DFT results

TASK gives N on O's site near the interface of amorphous Al2O3 on amorphous InGa3Zn2O8 (0.7 Å into the amorphous Al2O3 from interface 1, at a site bonded to 3 Al) (remark: one site in one model; one charge is only metastable; the glass itself may hold the carrier; includes a wider rearrangement of the stack; not converged with the cell's size; the same calculation in HSE06 missed its lab check) a (+2/+1) charge transition level above the a-InGa₃Zn₂O₈ VBM of -0.01 eV.
hybrid DFT (HSE06) predicts that oxygen interstitial near the heterointerface of an amorphous HfO₂ film on amorphous InGa₃Zn₂O₈ (0.1 Å into amorphous HfO₂ from interface 2, bonded to 1 In + 2 O at charge +2 and to 2 Ga + 1 In + 1 Zn at charge -2) (remark: one site in one model; the glass itself may hold the carrier; the defect moves or rebonds away from this site; its depth differs with its charge; this method missed its lab check) has a (+2/+1) charge transition level above the a-InGa₃Zn₂O₈ VBM of 0.53 eV, an E_CBM(a-InGa₃Zn₂O₈) − ε(+2/+1) of 2.33 eV, a (+2/+1) charge transition level above the a-HfO₂ VBM of 0.40 eV and an E_CBM(a-HfO₂) − ε(+2/+1) of 5.16 eV.